Computed values

Task: estimate the DFT-r2SCAN result for interstitial hydrogen in iridium (Ir) (space group No. 225) (a further low-energy defect structure, 4 Ir adjacent to the H atom, which lies 1.67 Å from the closest ideal Ir site) (remark: not checked against measurements).
Answer: relative energy (above r2SCAN's most stable site, which has H next to 6 Ir; without zero-point energy) 0.18 eV

Task: estimate the DFT-HSE06 result for free-standing 2H-MoS₂ monolayer with an Fe interstitial inside the layer (remark: the same atoms are lower as another defect; a hybrid suits the metal reservoir poorly; not checked against measurements).
Answer: formation energy when neutral (from bcc Fe) 5.70 eV